First-principles data

A substitutional zirconium impurity at the titanium site (Zr_Ti) (next to 3 S and 3 Se) in Ti3SeS2 in Cm, No. 8 (1 in 18) was studied in r2SCAN meta-GGA, where its DOS within ~0.4 eV of E_F equals 0.260 states/eV per atom. Within MEAM (force field), MnFe2 in P-3m1, No. 164 (remark: without LO-TO splitting) is found to have a highest-frequency Γ mode without LO–TO splitting of 256 1/cm. The (11-20) surface of Ti2OS2 in P-6m2 (5.0 Å film) was studied in GGA-PBE, where its DOS within ~0.2 eV of E_F equals 0.368 states/eV per atom. A neutral manganese vacancy (V_Mn) in manganese(II) oxide (MnO) in R-3m, No. 166 (28-atom cell) was studied in GGA-PBE (remark: doubtful), where its total spin moment per cell equals 3 μB. Within HSE06@PBE, the (100) surface of InAl2PAs2 in Imm2 (6.1 Å film) is found to have a CBM depth below vacuum of 4.63 eV. Within GGA-PBE, P substituting for Ge (site 7 of 11) in Ge11Si in P1 (1 in 22) (remark: doubtful) is found to have a substitution energy E_sub of 0.18 eV. Within PBE+D3(BJ), In2GaSe4 in P3m1, No. 156 is found to have an average volume per atom of 27.3 Å3/atom. a (0001)-oriented beta-molybdenum disilicide surface in P6_222, No. 180 (11.0 Å film) was studied in GGA-PBE, where its E_surf equals 2.00 J m-2.